First-principles data

(10$\bar{1}$3)[1$\bar{2}$10] symmetric tilt boundary in hexagonal close-packed Ru, pulled along its normal at 0 K with the lateral lattice held, 44-site bicrystal 2.7 Å across at its narrowest with boundaries 13 Å apart, 450 eV cutoff by r²SCAN (remark: not checked against measurements; usually a few % past an instability) -> ideal strength in tension, taken as the highest normal stress 37.4 GPa